Calculations on the point defect Pt_Ge in diamond-cubic Ge (at the measured lattice, charge 0, atom: Ge with 1 Pt at 2.38 Å and 3 Ge at 2.43 to 2.44 Å, 2.4 Å from the defect) with r2SCAN (remark: the ground state's spin is unsure) yield a Ge Bader charge q (ground state) of 0.07 e and a Ge Bader charge variation ΔQ with respect to the perfect lattice of 0.07 e.